DFT results

MACE-MPA-0 (machine-learned potential) predicts that a neutral Te interstitial in Cr2Te3 (R-3) (30-atom cell, Te-rich) has a formation energy of 2.1 eV.

DFT (PBE) predicts that the (001) surface plane of rock-salt SnSb (thickness t = 6.2 Å) has a surface energy of 0.1 J/m².

PBE+D3(BJ) gives monoclinic Bi<sub>3</sub>SbTe<sub>6</sub> (Cm) a lattice constant a of 20.23 Å, a lattice constant b of 4.349 Å, a lattice constant c of 7.541 Å, a density of 7.637 g/cm³, a mean distance to the nearest neighbour of 3.064 Å and a β of the conventional cell of 97.11 °.

DFT (PBE) predicts that an In substitutional on Al (InAl) (site 4 of 5) in trigonal Al<sub>5</sub>GaAs<sub>6</sub> (P3m1) (1-in-15 replacement) has a lattice constant a of 4.076 Å, a lattice constant c of 19.96 Å, a mean distance from the doped site to its 4 nearest neighbours of 2.634 Å and a change in volume per atom of 1.184 %.

DFT-LDA gives the (11-20) surface of CaGaGeH (P3m1) (10.4 Å film) (remark: doubtful: it includes the strain energy of another functional's geometry) a surface energy of 1.0 J/m².

DFT (PBEsol) gives a neutral F vacancy in RbAgF3 (Pm-3m) (35-atom cell, from the pure elements) (remark: doubtful: it includes the strain energy of another functional's geometry) a formation energy of 2.2 eV.

WC gives the (11-20) surface of C2Si (P3m1) (5.9 Å film) a calculated smallest direct gap of 0.514 eV.

DFT (PBEsol) predicts that a neutral O vacancy (VO) (site 2 of 2) in rhombohedral GaAlO<sub>3</sub> (R32) (periodic cell with 40 atoms) has a mean outward shift of the defect site's first shell of neighbours of -0.097 Å and a largest shift of a host atom of 0.330 Å.

DFT (r2SCAN) gives the (100) surface plane of δ-Ni<sub>3</sub>Nb (thickness t = 4.2 Å) a surface energy of 2.4 J/m².

As measured, Al (Fm-3m) has a = 4.05 Å and a density of 2.71 g/cm³ (rolled). DFT (PBEsol) predicts that Al (Fm-3m) has a lattice constant a of 4.020 Å, a density of 2.759 g/cm³, a mean distance to the nearest neighbour of 2.842 Å and a mean distance from Al to its 12 nearest neighbours of 2.842 Å.

DFT (r2SCAN) gives an Al substitutional on C (AlC) in dolomite MgCaC<sub>2</sub>O<sub>6</sub> (R-3) (1-in-8 replacement) a net spin moment of the cell of 1 μB and a largest spin moment on one atom of 0.262 μB.

DFT (r2SCAN) predicts that the (10-11) surface plane of ilmenite-type NbNaO<sub>3</sub> (thickness t = 13.4 Å) (remark: doubtful: it includes the strain energy of another functional's geometry) has a surface energy of 0.7 J/m².

DFT (PBEsol) gives monoclinic Sn<sub>2</sub>Si<sub>3</sub>C<sub>4</sub>Ge (Cm) a lattice constant a of 5.886 Å, a lattice constant b of 3.398 Å and a lattice constant c of 14.49 Å.

DFT (PBE) predicts that a Mo substitutional on W (MoW) in rhombohedral WNbNaO<sub>6</sub> (R3) (1-in-4 replacement) has a calculated widest gap near the Fermi level of 2.166 eV and a calculated gap between filled and empty levels of 2.166 eV.

DFT (PBE) gives a neutral Te vacancy (VTe) (6-fold site) in trigonal GeSb<sub>4</sub>Te<sub>4</sub> (P-3m1) (periodic cell with 36 atoms) a calculated gap between filled and empty levels of 0.018 eV.

DFT (r2SCAN) gives the (001) surface plane of monoclinic AgLiF<sub>4</sub> (P2<sub>1</sub>/c) (thickness t = 12.1 Å) an ionization energy of 8.9 eV.